First-principles data

C on O's site with added H near the interface of amorphous HfO2 on amorphous InGaZnO4 (6.1 Å into the amorphous InGaZnO4 from interface 1) was studied in DFT-HSE06 (remark: one site in one model; includes a wider rearrangement of the stack; an unsure charge correction; the passivant doesn't stay bonded at the defect; its depth differs with its charge; not checked against measurements), where its binding energy of H relative to interstitial H at 5.8 Å into the amorphous InGaZnO₄, positive for bound, EF at the a-InGaZnO₄ VBM equals -0.39 eV, its binding energy (positive if bound) relative to interstitial H 5.8 Å into the amorphous InGaZnO₄, Fermi level at mid-gap of amorphous InGaZnO₄ equals -0.39 eV and its hydrogen binding energy with respect to interstitial H 5.8 Å into amorphous InGaZnO₄ (positive = bound), Fermi level at the conduction-band minimum of amorphous InGaZnO₄ equals -0.39 eV.